We ran r2SCAN meta-GGA on CaYPt$_{2}$Ga$_{2}$ (P-3m1) and found that its mean atoms-in-molecules (AIM) charge on Ca is 1.44 e, its mean atoms-in-molecules (AIM) charge on Y is 1.79 e, its mean atoms-in-molecules (AIM) charge on Pt is -1.67 e and its mean atoms-in-molecules (AIM) charge on Ga is 0.06 e.
We ran r2SCAN+rVV10 on C$_{4}$H$_{5}$N$_{3}$O$_{4}$S (P2$_{1}$/c) and found that its mean atoms-in-molecules (AIM) charge on C is 1.26 e, its mean atoms-in-molecules (AIM) charge on H is 0.50 e, its mean atoms-in-molecules (AIM) charge on O is -1.24 e, its mean atoms-in-molecules (AIM) charge on N is -0.99 e and its mean atoms-in-molecules (AIM) charge on S is 0.41 e.